Computed values

Within GGA-PBEsol, AuSbSe (C2/m) is found to have an average DOS within approximately ±0.2 eV of the Fermi level of 0.270 states/eV per atom.

Ta$_{2}$VFe$_{3}$ (R$\bar{3}$m, No. 166) (+4.5% biaxial strain parallel to (0001)) was studied in r²SCAN (remark: doubtful), where its average DOS within approximately ±0.2 eV of the Fermi level equals 0.806 states/eV per atom, its near-E$_{F}$ spin polarization equals 24.31 %, its largest local spin magnetic moment μ$_{spin}$ equals 2.501 μB, its strain energy equals 58.30 meV per atom and its mean biaxial stress (tension positive) equals 13.57 GPa.